cubic CuNb (Pm-3m) / r²SCAN / K0: 180 GPa
C3FBrTe3 (P21/c), at 4 GPa / r²SCAN+D3(BJ) / volume per atom: 20.5 Å³ per atom
delafossite YCuO2 (R-3m), under biaxial strain of +2.4% in the (10-10) plane / QSGW / calculated band gap: 5.13 eV; vs experimental value: unstrained YCuO2 (phase not stated): optical gap 3.5 eV
BaSrZr2O6 (Amm2), +2% biaxial strain in the (100) plane / PBEsol / volume per atom: 14.8 Å³ per atom
monoclinic Cu4Ni2SiGeO10 (Cm) / HSE06 / calculated band gap: 2.94 eV
tetragonal Sc4Hf2TlIn (P4/mmm), under biaxial strain of +1.5% in the (001) plane / r²SCAN / volume per atom: 23.1 Å³ per atom
HfW4Se5Te5 (P3m1) / r²SCAN+rVV10 / formation energy: -0.24 eV atom⁻¹
monoclinic Zn6Te5Se (C2/m) / SevenNet-0 (machine-learned potential) / K0: 54 GPa
Pb4STe3 (R-3m), +3% biaxial strain in the (0001) plane / WC / calculated minimum direct band gap: 0.473 eV
NbW3S4Se4 (Imm2) / HSE06+D3(BJ) / electronic DOS in a window of about ±0.4 eV centered on the Fermi energy: 0.229 states/eV per atom
orthorhombic In3Al2B3P8 (P222), under biaxial strain of -1% in the (010) plane / PBEsol / hole conductivity effective mass (directional harmonic mean): 0.234 m_e / energy relative to the unstrained structure: 1.831 meV atom⁻¹ / mean biaxial stress (tension positive): -1.569 GPa
Hf2WNi4Ge4 (Immm) / r²SCAN / volume per atom: 14.2 Å³ per atom